Simulation summary

Within r²SCAN+rVV10, the reaction SiH3CH3(g) → SiH2CH3* + H* (dissociative adsorption) at two neighbouring rebonded atoms at a step's foot (bare Si and bare Si) on otherwise H-covered Si(001)-2×1 with rebonded SB steps (4.73 nm² cell) is found to have a Si–Si distance for the bond formed in the reaction, in the product of 2.34 Å and an interatomic distance of the newly created H-Si bond in the reaction product of 1.49 Å.